First-principles data

The recoil ejection of O from the surface of initially bare Al(110), then modified (added O: 17.8 per nm²) (kick along the outward normal to the O atom, which has 2 O-Al bonds to the surface and is outermost, 0.90 nm² cell at 0 K, one trajectory after a recoil of 10.77 eV) was studied in r²SCAN molecular dynamics, where its pull-back force on O at 4.84 fs equals 5.56 eV/Å, its pull-back force on O at 10.46 fs equals 6.58 eV/Å, its pull-back force on O at 16.51 fs equals 5.40 eV/Å, its pull-back force on O at 26.49 fs equals 1.71 eV/Å, its pull-back force on O at 39.3 fs equals 0.85 eV/Å and its pull-back force on O at 55.28 fs equals 0.44 eV/Å.